compound	space group	case	theory	remark	result
the gas-phase oxidative addition Pt(PF3)3 + CH3CH2I → Pt(C2H5)I(PF3)3	-	-	ωB97X-D3(BJ)	the path may end in a higher isomer of the product	Hirshfeld charge on Pt in the product 0.15 e
amorphous InGaZnO_x (In/Ga/Zn molar ratio 5/1/6)	-	O atom (bonded to 1 In, 1 Ga and 2 Zn at 1.93 to 2.25 Å), quenched structure 6, no defects	LAK on r2SCAN geometries	such values missed their lab check; a learned potential made the glass	C_Q(¹⁷O) -1.45 MHz
hydroxylated α-Al2O3(0001) surface with 15.3 bridging OH groups per nm²	-	band of the bend of OH bonded to two Al (the higher in wavenumber of 2 such; 5 modes per cell) at the reacting site before the step O-H* + RuCp2 → O-Ru(C5H5)* + CpH, cell covering 1.4 square nanometres	r2SCAN+rVV10	not checked against measurements	I_IR per cell (E ⊥ surface) 60 km/mol
ordered Mg0.5Zn0.5O	Pmc2_1	Y on the Mg site, alloy with ordered site occupancies	HSE06	-	distance between Y and its nearest neighbor O in the +1 charge state 2.12 angstrom; distance of the Y atom from the lattice site, charge +1 0.09 angstrom
β-Si3N4	P63/m	C on N's site next to a vacancy of N, on the N site with 3 Si neighbours at a mean 1.73 Å and the N site with 3 Si neighbours at a mean 1.74 Å, net spin 0 μB at charge +2 and 1 μB at charge +1, in a metastable form at charge +1	DD-r2SCAN	one charge is never the lowest (negative U)	ΔQ (+2/+1) 3.83 amu^½ Å; maximum atomic displacement between charge states +2 and +1 0.52 angstrom
CuAu-type In0.5Ga0.5As	-	Ta on the Ga site, M_tot = 0 μ_B at q = +2, M_tot = 1 μ_B at q = +1	HISS	this method missed its lab check	E(+2/+1) - E_VBM 0.10 eV; E_CBM - E(+2/+1) 0.84 eV
EtOH adsorbed on 4H-SiC(000-1), with one H on each top C atom	-	adsorbed as the whole molecule, 1.02 per square nanometre	r2SCAN+rVV10	-	deformation energy of the surface 0.01 eV; adsorbate preparation energy 0.00 eV; interaction energy (E_int) of the distorted fragments, adsorbate and surface -0.29 eV; nonlocal dispersion contribution to the adsorption energy -0.18 eV
hexagonal wurtzite Ga0.67Sc0.33N(0001) slab between the Ru-terminated (001) surfaces of two RuAl electrodes shorted together	-	8 cation planes thick, ordered alloy with zigzag chains of the rarer cation, CsCl-type RuAl strained to fit the film, single domain, at the interface that the polarization points toward	r2SCAN+rVV10	not checked against measurements; an interface reacted	d_int (last cation plane of the film to first plane of the electrode) 1.93 angstrom; out-of-plane buckling of the electrode's atomic layer adjacent to the film 0.23 angstrom; areal charge density σ of the nearer electrode half from Bader analysis -0.65 e/nm²; mean Bader charge on the outermost nitrogen atoms of the film -1.59 e; furthest extent of the film's nitrogen beyond its last cation layer towards the electrode 1.71 angstrom
atomic nitrogen adsorbed on the clean (100) facet of Ni	-	coverage of 1.04 nm⁻²	r2SCAN+rVV10	-	minimum N-Ni distance between adsorbate N and surface Ni 1.82 angstrom
NiAl	Pm-3m	relaxed [100] tensile loading at a fixed hydrostatic pressure of −2 GPa, stress and strain measured from equilibrium at that pressure	r2SCAN	past the first instability in r2SCAN	ΔV/V_0 at 40% tensile strain 12.1 %; ΔV/V_0 at 42.5% tensile strain 13.7 %; ΔV/V_0 at 45% tensile strain 15.4 %; ΔV/V_0 at 47.5% tensile strain 17.0 %; ΔV/V_0 at 50% tensile strain 18.8 %; ΔV/V_0 at 52.5% tensile strain 20.6 %
vapor-phase conversion of TiI4 and Ga(CH3)3 into Ti(CH3)I3 and Ga(CH3)2I by exchange of ligands	-	-	CCSD(T)//ωB97X-D3(BJ)	not checked against measurements	H(products) − H(reactants) at 298 K 7.6 kJ/mol
bare Pd(111)	-	C atom (in C5O5W; bonded to O and W; one of 2 alike) of reacted W(CO)6 (split into C5O5W (on Pd) and CO (on Pd)), coverage 0.95 per nm²	r2SCAN on r2SCAN+rVV10 geometries	other products may be lower	ground-state Bader charge of C 0.83 e; atoms-in-molecules (AIM) charge on C with the core vacancy present and its charge counted 0.18 e; Bader electrons gained by the adsorbate upon core-hole creation (overestimates the charge transfer) 0.94; difference between the highest and lowest initial-state C 1s shifts of like atoms 0.21 eV
interstitial H in amorphous In-Ga-Zn oxide (In:Ga:Zn = 1:1:2)	-	162-atom sample no. 8	DD-PBE0 + transition-state theory with r2SCAN prefactors	a learned potential made the glass; the activation energy is too high, to judge by measurements	lg(D_0 / cm² s⁻¹), charge state +1, Arrhenius fit over 100–400 °C -1.9
missing O atom with 2 H atoms added, near the boundary of amorphous ZrO2 on amorphous SiO2	-	1.2 Å into the a-ZrO2 from interface 1	r2SCAN	one site in one model; the defect moves or rebonds away from this site; a lower structure may be missing; not checked against measurements	passivation energy gain relative to 2 free H atoms (positive = bound), for charge +2 both with and without the added atoms 4.18 eV
initially bare Si(100), with buckled dimers (p(2×2)), after adsorbing 13.5 S per nm²	-	reaction S(g) → S(surface), 1.18 nm² cell	RPBE//r2SCAN+rVV10	r2SCAN+rVV10 missed its lab check on metals; a rebuilt layer, which a real surface needn't reach	cumulative average reaction energy up to this coverage, starting from zero -4.13 eV
planar-constrained hexagonal h-GaN with 4.17% of the cations replaced by Mg and 2.08% by Ta	-	zero stress, one Ga45Mg2TaN48 special quasirandom structure (SQS)	HSE06 on r2SCAN+rVV10 geometries	not checked against measurements	ΔE_VBM with respect to the wurtzite phase (aligned at anion sites) 0.52 eV; CBM offset from the wurtzite phase with alignment at the anions 0.00 eV
gaseous SiHI2OCH(CH3)2	-	-	ωB97X-D3(BJ)	-	dipole moment 1.70 D
(10-10) surface of AlN with one NH2 group bonded to each outermost aluminum and one hydrogen atom to each outermost nitrogen	-	band of the Al-N stretch of NH2 bonded to Al (the higher in wavenumber of 2 such; one mode per cell) at the reacting site before the step N-H* + HfCl4 → N-HfCl3* + HCl, cell covering 0.9 square nanometres	r2SCAN+rVV10	-	mean bond distance of the stretching bonds 1.829 angstrom; Cartesian interatomic force constant along the bond 15.4 eV/Å²
Y atom occupying an Ru site in amorphous Ru50Ti50	-	average over sites	PBEsol on r2SCAN geometries	not checked against measurements; a learned potential made the glass	substitutional energy with respect to bulk yttrium and bulk ruthenium 1.49 eV
HF2⁻-induced splitting of the Si–N bond of the water-solvated silicon nitride cluster Si(NH2)3-NH2	-	1 M etchant, 6 more waters treated explicitly, associative channel	PBE0-D3(BJ)/SMD//B3LYP-D4	this method missed its lab check; the change with temperature is unreliable; ωB97M-V's Si-N barriers are far below those from measured etch rates	log10 of the per-bond transition state theory rate in s⁻¹ at 80 °C in 1 M etchant 8.7
GaSb	F-43m	substitutional Si on the Ga site at the Sb-core 30° Shockley partial, Burgers vector 1/6⟨112⟩, line along ⟨110⟩, glide plane (111), core structure: glide set, with its core atoms paired along the line, one defect per 17.3 Å of line	dielectric-dependent r2SCAN hybrid on r2SCAN geometries	the same calculation in r2SCAN missed its lab check in Si; includes the potential of a charged line, which depends on the cell; an electronic state is unsure	defect–dislocation binding energy for q = +1, positive for attraction 0.05 eV
α-cristobalite SiO2(101) with 4.9 single silanols per nm²	-	band of the bend of CH bonded to two C and Zr (mixed with the C-C stretch of CH bonded to two C and Zr; the highest in wavenumber of 6 such; 2 modes per cell) at the reacting site after the step O-SiMe3* + ZrCp(NMe2)3 → O-Zr(C5H5)(NMe2)2* + SiMe3(NMe2) (earlier: SiMe3(NMe2) binds at O-H and loses NMe2 as HNMe2), 1.6 nm² cell	r2SCAN+rVV10	not checked against measurements; the product may have lower forms	I_IR per cell (E ⊥ surface) 2.8 km/mol
Zr(C2H4)Br3 at Al-terminated ZrAl3(110) (D0₂₃ phase)	-	-	rev-vdW-DF2	-	nearest surface Al distance from adsorbate Zr 2.87 angstrom; shortest adsorbate-surface Zr-Zr bond length 3.02 angstrom; nearest surface Al distance from adsorbate Br 2.57 angstrom; nearest surface Al distance from adsorbate C 2.05 angstrom; largest Zr-Br bond length inside the adsorbate 2.71 angstrom; length of the Zr–C bond in the adsorbed state 2.53 angstrom
OH-covered m-HfO2(001) with 7.6 nm⁻² bridge-bonded OH	-	simulation cell with a 1.05 nm² cross-section parallel to the surface	r2SCAN+rVV10	-	valence band edge of the slab, referenced to the vacuum level -7.09 eV; E_LUMO − E_vac of the slab -2.26 eV
baddeleyite (ZrO2)	-	pair made of N on the O site and Y on the Zr site, ground-state configuration in each charge state	HSE06	the supercell may bias an open shell's anisotropy; not checked against measurements	rate of change of the formation energy with equibiaxial tensile strain in (001), charge +3, Fermi level at the top of the valence band -45 meV/%; dE_f/dε (uniaxial stress ∥ [100], tensile ε > 0, q = +3, E_F = E_VBM) -29 meV/%
O vacancy with added NH near the interface of Al2O3 on Al0.25Ga0.75N(0001)	-	depth 0.8 Å in a-Al2O3 from interface 1 with the Ga face (0001) of Al0.25Ga0.75N	HISS	one site in one model; the same calculation in HSE06 missed its lab check	(+2/0) charge transition level above the VBM of Al0.25Ga0.75N 0.99 eV
a-InZnO (In:Zn = 1:5)	-	O atom (neighbours Zn at 1.88 Å (which has 3 O), Zn at 1.90 Å (4 O), Zn at 1.92 Å (4 O); 3.35 Å from the defect) at an O vacancy (charge 0; the missing O was bonded to 4 Zn; nearest metals Zn at 1.6 Å, Zn at 1.7 Å, Zn at 1.8 Å, Zn at 2.0 Å and Zn at 3.4 Å), broadening width 1 eV, energies corrected to reproduce the experimental peak in ZnO	LAK with a full core hole on r2SCAN geometries	not checked against measurements; a learned potential made the glass	X-ray absorption cross-section σ at O K-edge peak 1 of 4 0.67 Mb; O K-edge absorption cross section at the 2nd of 4 peaks 0.81 Mb; oxygen K-edge X-ray absorption cross section at peak 3 of 4 0.40 Mb; O K-edge NEXAFS peak height (absolute cross section, 4th of 4 peaks) 0.41 Mb
gas-phase reaction Ga(CH3O)2(CH3) + CH3OH → Ga(CH3O)3 + CH4	-	-	ωB97X-D3(BJ)	-	ΔS‡ (298 K, 1 bar, singlet path, vs. separated reactants) -164.5 J/(mol K); ΔE_ZPE (singlet TS minus separated reactants) -7.2 kJ/mol
reaction 1/3 [CuCl]3(g) + 1/2 SiH4(g) → Cu(s) + 1/2 SiCl2(g) + H2(g)	-	-	ωB97M(2) with measured sublimation enthalpies	the same calculation in ωB97M-V missed its lab check	298 K reaction enthalpy 0.10 eV
bare (10-10)-oriented wurtzite ZnO substrate	-	reaction N2H4 → NHNH2* + H* (dissociative adsorption), cell cross-section 1.34 nm² parallel to the surface	r2SCAN+rVV10	-	TS distance between the H and O atoms that become bonded 1.23 angstrom; TS distance between the N and Zn atoms that become bonded 2.01 angstrom; TS bond length of the H–N bond that is cleaved 1.31 angstrom; lower bound on the TS imaginary frequency 1135 cm^-1
amorphous InGaZnO_x (In/Ga/Zn molar ratio 3/1/1)	-	In atom (neighbours O at 2.11, 2.15, 2.18, 2.21 and 2.36 Å; H at 1.84 Å; nearest metal Ga at 3.14 Å; 1.84 Å from the defect) at an O vacancy with one H 3.6 Å away (charge -1; as H on metal; the missing O was bonded to 3 In; the metals nearest to the vacant site are Ga at 1.7 Å, In at 1.7 Å, In at 2.3 Å, In at 3.1 Å and In at 3.1 Å)	r2SCAN	such values missed their lab check, which had only other elements; a learned potential made the glass; it may ionize in a larger cell; metals trap two of the electrons, and in HSE06 such forms are almost never as stable as charge +1	¹¹⁵In C_Q 263 MHz; EFG asymmetry parameter η 0.82
Mo replacing Si at the (011) twin boundary in NiSi with the MnP structure	-	one impurity atom per 0.66 nm²	PBEsol	not checked against measurements	ΔW_sep per solute atom (Rice-Wang), solute at the most stable site of either fracture surface, negative for embrittlement -0.56 eV